(001) Sc1 Si1 Ti1 surface in P4/nmm, No. 129, 21.5 Å thick; r2SCAN+rVV10; electronic DOS in a window of about ±0.2 eV centered on the Fermi energy 0.752 states/eV per atom
(010) Sc1 Sn1 Zn1 surface in Pnma, No. 62, 6.4 Å thick; r2SCAN meta-GGA; electronic DOS in a window of about ±0.2 eV centered on the Fermi energy 0.610 states/eV per atom
P1 Sc1 Se1 Zr1 in R3m, No. 160; DFT (PBEsol); electronic DOS in a window of about ±0.2 eV centered on the Fermi energy 0.291 states/eV per atom; mean magnitude of the group velocity on the Fermi surface 3.292 10⁵ m/s; Voigt–Reuss–Hill shear modulus 60.31 GPa; E<sub>VRH</sub> 152.7 GPa; single-crystal elastic constant C11 172.3 GPa; single-crystal elastic constant C12 63.00 GPa
Au1 Ca4 Zn1 in P4/mmm, No. 123; mTASK; electronic DOS in a window of about ±0.2 eV centered on the Fermi energy 0.589 states/eV per atom